DFT results

With CHGNet 0.3.0 (machine-learned potential), we obtain for the (100) surface plane of Co2GeSi (P21) (4.5 Å film) a specific surface energy of 0.85 J m-2.
With SevenNet-0 (machine-learned potential), we obtain for V(Si)^{×} (site 3 of 3) in Ge3Si3N8 (Pm) (28-atom cell, from the pure elements) (remark: doubtful: the cell, or its vacuum, may be too small for this result) a formation energy of 9.96 eV.
With DFT-PBEsol, we obtain for Ge substituting for As (site 1 of 4) in Ga3PAs2 (Cm) (1 in 8) a substitution energy E_sub of 1.09 eV.
With DFT-PBEsol, we obtain for a neutral As-on-P antisite in TaNbAsP (Imm2) (36-atom cell, from the pure elements) a formation energy of 0.79 eV.
With PBE+D3(BJ), we obtain for a 2D form of 4H-lead diiodide (1 layer) a directionally averaged hole effective mass (harmonic mean) of 1.160 m₀.
With MACE-MPA-0 (machine-learned potential), we obtain for the (11-20) surface of LuScO3 (P3m1) (3.4 Å film) a specific surface energy of 1.21 J m-2.
Calculations on GaAl4P3Sb2 (R3m) with SevenNet-0+D3(BJ) (machine-learned potential) yield a frequency of the lowest Γ-point optical mode (negative values denote imaginary frequencies) of 29.76 cm⁻¹.
Calculations on the (001) surface plane of AgAsO2 (C2) (6.3 Å film) with AM05 yield an ionization potential (IP) of 5.04 eV.
Calculations on In(i)^{×} in In3GaO6 (R3) (40-atom cell, from the pure elements) with AM05 (remark: doubtful: it includes the strain energy of another functional's geometry) yield a formation energy of 4.51 eV.
Calculations on the (010) surface plane of TiPdSi2 (Pmc21) (4.8 Å film) with DFT-PBEsol yield an E_vac − E_CBM of 4.57 eV.
Calculations on Ga4AlSb5 (Imm2) with DFT-PBEsol (remark: doubtful: the gap is so narrow that the bands may be inverted) yield a directionally averaged hole effective mass (harmonic mean) of 0.046 m₀.
Calculations on a 2D form of Hf2PS2Cl with DFT-PBEsol (remark: doubtful) yield an ionization potential (IP) of 5.34 eV.
With PET-OMAD-S (machine-learned potential), we obtain for SnSi2Ge3 (Imm2) a GH of 34.13 GPa, an aggregate Young's modulus Y (VRH) of 87.43 GPa, a polycrystalline Poisson's ratio ν (Hill average) of 0.281, an empirical Vickers hardness estimate of 5.154 GPa, a polycrystalline longitudinal elastic wave velocity vl of 4.905 km s⁻¹ and an isotropic aggregate VS of 2.708 km s⁻¹.
Calculations on the (11-20) surface plane of VSiC2 (R3m) (6.2 Å film) with DFT (LDA) (remark: doubtful) yield an average DOS within approximately ±0.2 eV of the Fermi level of 0.352 states/eV per atom.
Calculations on the (10-10) surface of wurtzite CdSe (P63mc) (3.7 Å film) with DFT-PBE (remark: doubtful: it includes the strain energy of another functional's geometry) yield a specific surface energy of 0.19 J m-2.
With DFT-PBEsol, we obtain for F(O) (site 1 of 2) in BZO (BaZrO3) (I4/mcm) (1 in 18) a substitution energy E_sub of 0.60 eV.
With DFT-PBEsol, we obtain for the (100) surface of SrCaTi2O6 (I-42m) (8.1 Å film) a mean distance to the closest neighbouring atom of 1.980 Å, a distance between the top and bottom atomic planes of the slab of 7.315 Å and a minimum nearest-neighbour distance of 1.759 Å.
With DFT-PBEsol, we obtain for PtPdSi2 (Pmn21) an average DOS within approximately ±0.2 eV of the Fermi level of 0.254 states/eV per atom.
With DFT (LDA), we obtain for a 2D form of Ge2TeS an E_vac − E_CBM of 3.47 eV.
With optB88-vdW, we obtain for Ge(Pb)^{×} (next to 2 Ge and 2 Pb) in GePb2 (I-4m2) (30-atom cell) an average DOS within approximately ±0.4 eV of the Fermi level of 0.303 states/eV per atom.
With rev-vdW-DF2, we obtain for a sheet of HSnPO3 (Cc) (1 layer) an ionization potential (IP) of 6.31 eV.
With DFT (LDA), we obtain for the (100) surface plane of zinc(II) oxide (ZnO) (P42/mnm) (8.3 Å film) an E_vac − E_CBM of 4.73 eV. Measurements on ZnO (P63mc) find an electron affinity of 4.35 eV (approximate).
Calculations on P(Se) in Cd2SSe (P3m1) (1 in 9) with DFT-PBEsol (remark: doubtful) yield a total spin moment per cell of 0.499 μ_B and a maximum local spin moment of 0.087 μ_B.
Calculations on PtHgIn (P42/mmc) with PET-OMAD-S (machine-learned potential) yield a GH of 13.87 GPa, an aggregate Young's modulus Y (VRH) of 39.78 GPa, an elastic stiffness c11 of 117.3 GPa, an elastic stiffness c12 of 90.61 GPa, an elastic stiffness c13 of 90.92 GPa and an elastic stiffness c33 of 120.0 GPa.